Computed values

substitutional Ni at the Al site of the Σ5 (310)[001] symmetric tilt grain boundary in CsCl-type IrAl, substituting for Al 2.0 Å from the boundary plane, one solute atom per 0.85 nm²
functional: r²SCAN
remark: not checked against measurements
segregation energy relative to a substitutional site in bulk IrAl (negative = favorable segregation): 0.42 eV